Calculated properties

beta-diboron trioxide, v(B) defect, growth conditions most conducive to defect formation
functional: r2SCAN with HSE06 band edges
E_form at the VBM (q = -3): 15.63 eV